Calculations on MgAgBi in #186 with HSE06 hybrid DFT yield a computed bandgap of 0.0 eV.

With GGA-PBEsol, we obtain for Sr4Au in #10 a computed bandgap of 0.0 eV.

Calculations on SrSnN2 in #122 with HSE06 hybrid DFT yield a computed bandgap of 2.2 eV.

With PBE0, we obtain for Mg2SO in #65 (+1.8% shear strain between [010] and [100]) a computed bandgap of 4.0 eV.

With r2SCAN meta-GGA, we obtain for HfNb2N in #129 a computed bandgap of 0.0 eV.

With HSE06 hybrid DFT, we obtain for KLiCdO2 in P3m1 a computed bandgap of 2.7 eV.

With rVV10, we obtain for Au2SiTe3 in Cmc21 a computed bandgap of 0.6 eV.

Calculations on Br3F in #36 (at 4 GPa) with r²SCAN+D3(BJ) yield a computed bandgap of 1.3 eV.

With DFT-LDA, we obtain for TaCu3 in #187 a computed bandgap of 0.0 eV.

With HISS, we obtain for MgAu3 in I4/mmm (on the lattice of TiAu3) a computed bandgap of 0.0 eV.

Calculations on SrBi2TiO6 in #146 (at 4 GPa) with HSE06 hybrid DFT yield a computed bandgap of 3.9 eV.

With HSE06 hybrid DFT, we obtain for InGa2AlAs4 in #121 a computed bandgap of 1.3 eV.